Computed values

As1 In1 P1 Sb1 [R3m], under an applied pressure of 1 GPa / r2SCAN+rVV10 / density of states within about 0.2 eV of the Fermi energy: 0.159 states/eV per atom / average electron speed at the Fermi level: 4.737 10⁵ m/s
La-Pt-Ni-Pd compound La4PtNi2Pd [Pmm2] / hybrid DFT (HSE06) / density of states within about 0.2 eV of the Fermi energy: 0.624 states/eV per atom
Pt-Ni-Al compound PtNi4Al5 [P4/m], (001) biaxial strain, ε = -1% / DFT (r2SCAN) / density of states within about 0.2 eV of the Fermi energy: 0.394 states/eV per atom / elastic strain energy: 1.270 meV atom⁻¹ / mean in-plane stress σ_∥ (positive = tensile): -1.338 GPa
rhodium gallium germanide (Rh2Ga2Ge) [P-3m1] / DFT (LDA) (remark: doubtful: the average over energy may be far from the value at the Fermi level itself, and can even change the other way) / density of states within about 0.2 eV of the Fermi energy: 0.554 states/eV per atom
Ti-Co-Al compound Ti3Co2Al3 [P-62m] / DFT-PBEsol / density of states within about 0.2 eV of the Fermi energy: 0.516 states/eV per atom / shear modulus (VRH average): 79.60 GPa / VRH-averaged elastic modulus E: 202.4 GPa / c11: 261.1 GPa / c12: 102.0 GPa / c13: 96.66 GPa
La-Mg-Al compound LaMgAl4 [F-43m] / OFR2 / density of states within about 0.2 eV of the Fermi energy: 0.926 states/eV per atom
IrB2 [Pmmn] / TPSS / density of states within about 0.2 eV of the Fermi energy: 0.289 states/eV per atom
Ba4AsS3 [Pm-3m], +1.2% biaxial strain in the (111) plane / DFT-PBEsol / density of states within about 0.2 eV of the Fermi energy: 0.522 states/eV per atom / elastic strain energy: 1.729 meV atom⁻¹ / mean in-plane stress σ_∥ (positive = tensile): 0.732 GPa
D019 WIr3 [P63/mmc], -0.8% biaxial strain in the (11-20) plane / DFT-PBEsol / density of states within about 0.2 eV of the Fermi energy: 0.516 states/eV per atom / elastic strain energy: 4.617 meV atom⁻¹ / mean in-plane stress σ_∥ (positive = tensile): -6.545 GPa
Pt-Ga compound Pt2Ga [P6_3/mmc] / DFT-PBEsol / density of states within about 0.2 eV of the Fermi energy: 0.324 states/eV per atom
In1 Po2 Sc1 [P-3m1] / SCAN / density of states within about 0.2 eV of the Fermi energy: 0.152 states/eV per atom / average electron speed at the Fermi level: 5.094 10⁵ m/s
Pt-Ag compound Pt2Ag [I4/mmm] / r2SCAN+SOC / density of states within about 0.2 eV of the Fermi energy: 0.849 states/eV per atom